Calculated properties

Within RPBE//rev-vdW-DF2, MoH_ads → Mo_ads + H_ads on the (110) surface of molybdenum is found to have a forward activation barrier from the adsorbed reactant of 0.15 eV.

Within ωB97M-V//ωB97X-D3(BJ), the gas-phase dissociative electron attachment e⁻ + Bi(SH)2 → Bi(SH) + SH⁻ (remark: not checked against measurements) is found to have a minimum energy thermochemically required for the reaction at 0 K of -0.27 eV.

Within r²SCAN-D4/SMD//B3LYP-D4, the aqueous oxidation of the Si-C bond of Si(OH)3-CH2SiH3 (a cluster model of SiC or SiCO) by H2O2 (3 further explicit waters, etchant at 1 mol/L, multistep oxidation) (remark: this method missed its lab check) is found to have a Gibbs free energy barrier at 25 °C (largest rise from the reactants or any preceding minimum) of 115.0 kJ/mol and a common logarithm of the transition-state theory (TST) rate per bond per second in 1 molar etchant at 25 °C of -7.4.

Within BEEF-vdW on rescaled rev-vdW-DF2 geometries, one substitutional tantalum atom on the molybdenum sublattice 4.6 Å below the hexagonal MoSi2(10-11) surface terminated by silicon (remark: the same calculation in rev-vdW-DF2 missed its lab check on pure metals) is found to have a Ta_Mo defect formation energy with chemical potentials from solid Ta and solid Mo of 0.12 eV.

Within r2SCAN, an In atom (bonded to 5 O; to 6 O without the defect; 2.76 Å from the defect) at interstitial H (charge -1; as H on metal; nearest metals Zn at 1.9 Å, In at 1.9 Å, Ga at 2.6 Å, In at 2.8 Å and Zn at 2.8 Å) in amorphous In-Ga-Zn-O (In:Ga:Zn = 1:3:2) (remark: such values missed their lab check, which had only other elements; a learned potential made the glass; usually not the lowest form at this charge; includes a lasting rearrangement of the glass) is found to have a ¹¹⁵In quadrupole coupling C_Q (eQV_zz/h) of 182 MHz and an asymmetry parameter η of the electric field gradient tensor of 0.16.

Within HISS, Pd_{Hf} in monoclinic hafnium(IV) oxide [#14] (net magnetization 0 μB (q = -2), 1 μB (q = -3)) (remark: the host also self-traps holes; such barriers missed their lab check, and real ones can be far lower) is found to have a ΔE_b for hole capture, q = -3 (classical, from potential energy curves along the configuration coordinate) of 2.43 eV and a nonradiative hole capture barrier in the Marcus approximation, charge state -3 before capture of 2.07 eV.

An O atom (bonded to 4 In; to 2 In and 1 Zn without the defect; 3.47 Å from the defect) at interstitial H (charge -1; as a hydroxyl; nearest metals In at 2.5 Å, Zn at 2.5 Å, In at 2.9 Å, Zn at 3.0 Å and In at 3.2 Å) in amorphous In-Ga-Zn oxide (In:Ga:Zn = 2:2:1) was studied in LAK on r²SCAN geometries (remark: such values missed their lab check; a learned potential made the glass; metals trap two of the electrons, and in HSE06 such forms are almost never as stable as charge +1; includes a lasting rearrangement of the glass), where its ¹⁷O QCC (C_Q) equals -1.40 MHz.

Within transition-state theory with Eckart tunneling on PBE0-D3(BJ)//ωB97X-D3(BJ), TaBr5 + HCOOH → Ta(HCOO)Br4 + HBr (gas-phase protonolysis) (remark: the same calculation in ωB97M-V missed its lab check on rates; overstated, as the saddle lies below the reactants; another path may be far faster) is found to have a log₁₀ of the second-order rate constant (cm³ molecule⁻¹ s⁻¹) in the infinite-pressure limit at 100 °C of -14.8, a log₁₀ of the second-order rate constant (cm³ molecule⁻¹ s⁻¹) in the infinite-pressure limit at 200 °C of -14.6, a log₁₀ of the second-order rate constant (cm³ molecule⁻¹ s⁻¹) in the infinite-pressure limit at 300 °C of -14.4 and a log₁₀ of the second-order rate constant (cm³ molecule⁻¹ s⁻¹) in the infinite-pressure limit at 400 °C of -14.3.

The reaction MoCl5 → MoCl4* + Cl* at a full inhibitor layer of butylamine (bound by BuNH2 → C4H10N* + ½ H2; 6.1 per nm²) on bare W(110) surface (supercell area 1.48 nm², p_gas = 10 Pa) was studied in transition-state theory on r²SCAN+rVV10 (remark: not checked against measurements; each molecule is taken to wait as the bound ion; from a constrained structure, not a true saddle; the adsorbed precursor is ionized, so this holds only at about one per cell; the final products' energy is unknown; the top may be a constrained point on the way into the layer; with estimated vibrations), where its lg(r_net / s⁻¹) per site, competing pathways excluded, T = 250 °C equals -13.5, its lg(r_net / s⁻¹) per site, competing pathways excluded, T = 400 °C equals -9.6 and its lg(r_net / s⁻¹) per site, competing pathways excluded, T = 550 °C equals -8.0.

the gas-phase dissociation GaMe3(OH2) → GaMe3 + H2O was studied in CCSD(T)//ωB97X-D3(BJ) (remark: not checked against measurements), where its bond dissociation energy D_0 equals 0.39 eV.

The reaction Si-O + HF → Si-F + H-O of one molecule with one Si-O bond in vitreous SiO2 (breaking one 1.62 Å bond, chosen for its low saddle-point energy, between an attacked Si with 4 O ligands and a leaving O linking 2 Si at an angle of 128°) was studied in rev-vdW-DF2 on r²SCAN+rVV10 geometries (remark: barely checked against measurements; a learned potential made the glass; probably about 0.2 eV too low, to judge by coupled cluster on molecules; the highest of 2 saddles), where its transition-state energy relative to the gas-phase molecule and pristine glass equals 0.46 eV and its energy barrier relative to the most stable pre-reaction complex at the bond equals 0.81 eV.

gallium-doped Hf0.5Zr0.5O2, antipolar orthorhombic phase (Pbca), 6.25% of cation sites doped, 1.56% of oxygen sites vacant as compensation (film constrained in plane to the (111) net of the polar phase, biaxially strained by 0%, own lowest-energy orientation, alloy modeled by one Hf15Zr15Ga2O63 SQS) was studied in r²SCAN+rVV10 (remark: not checked against measurements), where its ΔE vs. polar Pca21 film equals -4.3 meV per formula unit.

Within ωB97M-V//ωB97X-D3(BJ), the gas-phase dissociative electron attachment e⁻ + iPrNH2 → (CH3)2CNH2 + H⁻ (parent molecule: isopropylamine) (remark: not checked against measurements) is found to have a minimum energy thermochemically required for the reaction at 0 K of 3.03 eV.

wurtzite Al0.75Sc0.25N with Be on 4.17% of the cation sites and O on 4.17% of the anion sites (stress-free, one quasi-random Al34Sc12Be2N46O2 cell, single domain) was studied in HSE06 (remark: the same calculation in r2SCAN+rVV10 missed its lab check), where its piezoelectric strain constant d33 equals 15.9 pm/V, its piezoelectric strain constant d31 equals -5.8 pm/V, its piezoelectric strain constant d15 equals -2.3 pm/V and its piezoelectric strain coefficient d33,f of a laterally clamped film, along c equals 9.72 pm/V.

An O atom (bonded to 1 Ga and 3 Zn; 2.97 Å from the defect) at interstitial H (charge +1; as a hydroxyl; nearest metals Zn at 2.4 Å, In at 2.6 Å, Zn at 2.6 Å, Zn at 2.8 Å and In at 2.9 Å) in amorphous InGaZnO4 of low density (5.24 g/cm³) was studied in LAK on r²SCAN geometries (remark: such values missed their lab check; a learned potential made the glass; the sign means little, as η is near 1), where its ¹⁷O QCC (C_Q) equals -2.36 MHz.

Migration of the gold interstitial in zinc-blende Si0.5Ge0.5 [#216] (an ordered alloy, path: the lowest for long-range travel, charge -1) was studied in PBEsol (remark: a rival form or path lies close; not checked against measurements), where its pressure derivative of the migration barrier, dE_m/dP equals 0.2 Å3, its strain derivative of the migration barrier for biaxial strain in the (001) plane (tensile positive) equals -1 meV/%, its minimum strain derivative of the migration barrier over orientations, uniaxial stress along [110] (tensile strain positive) equals -56 meV/% and its upper limit over orientations of the slope of hopping barrier versus tensile strain, uniaxial loading along [110] equals 55 meV/%.